DFT results

compound & space group & system & theory & remark & result \\
\hline
intermetallic VRh$_{2}$ & - & film, in (100) orientation,, approx. thickness 10 Å, Ni instead of the outermost Rh & AM05 & - & work function 4.2 eV \\
Pb$_{3}$Sn$_{2}$STe$_{4}$ & #160 & - & HSE06 & - & theoretical E$_{gap}$ 0.8 eV \\
ordered NbAs$_{0.5}$P$_{0.5}$ & #5 & Pb$_\text{P}$ defect (site 2 of 2), site fraction 1/9 & r2SCAN & - & lattice parameter a 4.855 Å; b lattice parameter 11.64 Å; c lattice constant 7.690 Å; average bond length at the dopant site (6 nearest neighbors) 2.744 Å; relative change in volume per atom 2.062 % \\
copper germanide (Cu$_{8}$Ge) & #139 & (100)-oriented surface, 11.4 Å thick film & LDA & doubtful: it includes the strain energy of another functional's geometry & surface energy per unit area 1.8 J/m² \\